DFT results

Task: estimate the DD-RSH-CAM result for the point defect As_{C} in monoclinic B4 C1 (Cm) (at the 2a Wyckoff position with 6 B nearest neighbours, average distance 1.74 Å) (remark: this method missed its lab check).
Answer: (-/+) charge transition level above the VBM 3.22 eV and (-/+) charge transition level below the CBM 0.80 eV

Task: estimate the scalar-relativistic MP2 result for the Rb + Re system (two neutral atoms in free space) (lowest potential curve found, separated-atom asymptote set to zero) (remark: not checked against measurements).
Answer: potential energy of interaction with the atoms 0.6 Å apart 1704.2 eV, potential energy of interaction with the atoms 0.7 Å apart 968.2 eV, potential energy of interaction with the atoms 0.8 Å apart 583.2 eV, potential energy of interaction with the atoms 0.9 Å apart 361.7 eV and potential energy of interaction with the atoms 1 Å apart 227.9 eV

Q: What does harmonic transition-state theory on RPBE//rev-vdW-DF2 give for the reaction Pt(acac)* + H* → Pt* + Hacac* on Si-terminated PtSi(011) (axes b < a < c) (Hacac: acetylacetone (enol), acac: acetylacetonate) (remark: the barrier may be far too high, as the path may not begin at the reactant's lowest pose)?
A: The log10(k_f/s⁻¹) at 200 °C, per site at unit coverages is -1.6, the log10(k_f/s⁻¹) at 300 °C, per site at unit coverages is 1.3, the log10(k_f/s⁻¹) at 400 °C, per site at unit coverages is 3.4 and the log10 of the reverse rate constant in s⁻¹ at 300 °C, per site at unit coverages is 10.1.

Task: estimate the transition-state theory on rev-vdW-DF2//r2SCAN+rVV10 result for HfCl4 adsorbed on a full inhibitor layer of butylamine (bound by BuNH2 → C4H10N* + ½ H2; 6.1 per nm²), less one molecule per cell, on W(110) (clean surface) (in-plane cell area 1.48 nm², pressure of the gas 10 Pa) (remark: not checked against measurements; with estimated vibrations).
Answer: log10 of the fractional coverage of physisorbed or chemisorbed intact molecules in equilibrium with the gas at 250 °C, not counting reactions -9.9

Q: What does r2SCAN+rVV10 give for anatase TiO2 ((001) film clamped to the lattice of CaRuO3, space group I41/amd, the ideal anatase cell's axes a ≤ b) (remark: not checked against measurements)?
A: The lattice parameter a is 3.816 Å, the unit-cell dimension b is 3.816 Å, the unit-cell dimension c is 9.382 Å and the formula-unit volume is 34.16 Å³.

Q: What does r²SCAN give for Nb on Mo's site in α-MoSi2 (I4/mmm) (remark: not checked against measurements)?
A: The V_rel is 3.2 Å³, the rate of change of formation energy with (001) in-plane biaxial tensile strain is -27 meV/% and the ∂E_form/∂ε for [100] uniaxial loading with free lateral relaxation, tensile strain positive is -10 meV/%.

Task: estimate the scalar-relativistic LDA result for the Al + Hf system (two neutral atoms in free space) (lowest potential curve found, separated-atom asymptote set to zero) (remark: not checked against measurements; lacks spin-orbit coupling, which matters here).
Answer: potential energy of interaction with the atoms 1.5 Å apart 12.59 eV, potential energy of interaction with the atoms 1.6 Å apart 7.956 eV, potential energy of interaction with the atoms 1.8 Å apart 2.604 eV, potential energy of interaction with the atoms 2 Å apart -0.023 eV, potential energy of interaction with the atoms 2.2 Å apart -1.540 eV and potential energy of interaction with the atoms 2.4 Å apart -2.358 eV

Task: estimate the rev-vdW-DF2//r2SCAN+rVV10 result for AlMe3 adsorbed on bare bixbyite In2O3(111) (coverage 0.56 per nm², reacted: split into AlCH3 (on O) and C2H6 (unbound), 2 Al-C bonds opened and 1 C-C bond formed) (remark: not checked against measurements; electrons probably enter the slab's conduction band, so it's sensitive to the cell and method; counts from the monomer, though the vapour can be largely dimers; other products may be lower).
Answer: reactive chemisorption energy, gas-phase reference (negative = exothermic) -4.58 eV

Q: What does PBE0-D3(BJ) give for the gas-phase reaction BiMe2Et → BiMe2 + Et?
A: The initial-state Bi-C bond length for the ligand that is lost is 2.262 Å, the Wiberg-Mayer bond order to the leaving group (total) is 0.93, the relaxed stretching force constant of the bond being broken is 174 N/m, the atoms-in-molecules (AIM) charge on the leaving ligand in the reactant is -0.29 e and the D_e to unrelaxed fragments is 242 kJ mol⁻¹.

Q: What does r2SCAN with HSE06 band edges give for the point defect Ta_{Ti} in cubic perovskite SrTiO3 (chemical potentials referenced to the elemental phases) (remark: not checked against measurements)?
A: The formation energy (E_F = E_g/2) is -0.76 eV and the lowest-formation-energy charge state at midgap is 1 e.

Task: estimate the ωB97X-D3(BJ) result for gaseous SnMe3Ph⁻ (doublet, anion of: trimethyl(phenyl)tin) (remark: the ion is at best metastable).
Answer: zero-point energy 5.320 eV

Q: What does HSE06 on r2SCAN geometries give for an O atom (bonded to 2 In and 1 Ga; to 2 In, 1 Ga and 1 Zn without the defect; 3.46 Å from the defect) at interstitial H (charge -1; as a hydroxyl; nearest metals Zn at 2.3 Å, Ga at 2.3 Å, In at 2.6 Å, Ga at 2.7 Å and Ga at 3.2 Å) in amorphous InGaZnO4 (remark: such values missed their lab check; a learned potential made the glass; it may ionize in a larger cell; metals trap two of the electrons, and in HSE06 such forms are almost never as stable as charge +1; includes a lasting rearrangement of the glass)?
A: The nuclear quadrupole coupling constant C_Q of ¹⁷O is 4.75 MHz.

Q: What does ωB97X-D3(BJ) give for gaseous MnBr(CO) (name: bromo(carbonyl)manganese)?
A: The Mn partial atomic charge (Hirshfeld) is 0.38 e, the Br partial atomic charge (Hirshfeld) is -0.30 e, the carbonyl ligand Hirshfeld charge q(CO) is -0.08 e, the Hirshfeld spin on Mn is 4.19, the Hirshfeld spin on Br is 0.08 and the Hirshfeld spin population on the carbonyl ligand is -0.27.

Q: What does harmonic transition-state theory on rev-vdW-DF2 give for dissociation of adsorbed HCO into CH* and O* on Si-terminated NiSi2(111) (remark: this method missed its lab check on barriers)?
A: The log10 of the forward rate coefficient in s⁻¹ at 200 °C is 0.2, the log10 of the forward rate coefficient in s⁻¹ at 300 °C is 2.5, the log10 of the forward rate coefficient in s⁻¹ at 400 °C is 4.2 and the log10 of the reverse rate constant in s⁻¹ at 300 °C, per site at unit coverages is 2.4.

Q: What does HSE06 give for a nearest-neighbor C_{O}–V_{O} pair in m-ZrO2 (charge -1, spin 1/2, on the O site with 4 Zr at a mean 2.21 Å and the O site with 3 Zr at a mean 2.09 Å, about C1 symmetry, nucleus: Zr with 5 O at 2.11 to 2.20 Å and 1 C at 2.12 Å, 4.15 Å from the atom with the most spin) (remark: hardly checked against measurements for such a metal; the orbital term is left out, and may be large; the isotropic part lacks core polarization)?
A: The anisotropic component (A∥ − A_iso)/2 of the ⁹¹Zr hyperfine tensor is -5.15 MHz.

Task: estimate the HSE06 on r2SCAN+rVV10 geometries result for vacancy-compensated Al-doped Pca2₁ ZrO2, Al on 6.25% of cation sites and vacancies on 1.56% of O sites (zero pressure, single Zr30Al2O63 SQS realization, uniform (no nucleation or domain walls) switching through the tetragonal phase) (remark: not checked against measurements; the reversed state isn't stable).
Answer: ΔE‡ to reach the t phase 11.4 meV per formula unit